rev-vdW-DF2//r2SCAN+rVV10 predicts that the etch step *GaF + HF(g) → *GaF-F + H (on 1 P) (HF splitting its H-F bond; once the site has reacted with 1 HF) on clean GaP(110) surface (1.25 nm² surface cell) (remark: not checked against measurements) has an energy of adsorption before the reaction step (negative if bound) of -0.92 eV.

DFT-r2SCAN predicts that an O atom (bonded to 2 Ga and 1 Zn; 3.41 Å from the defect) at an O vacancy (charge 0; the missing O was bonded to 3 Ga; nearest metals Ga at 1.4 Å, Ga at 1.9 Å, Ga at 2.7 Å, Zn at 3.2 Å and Ga at 3.5 Å) in amorphous gallium-zinc oxide (2:1 Ga:Zn) (remark: not checked against measurements; a learned potential made the glass; with the core hole its sign may differ) has an initial-state O 1s core-level binding energy shift relative to the O average in the defect-free film of -0.41 eV and a change in the atom's initial-state O 1s binding energy on introducing the defect of -0.26 eV.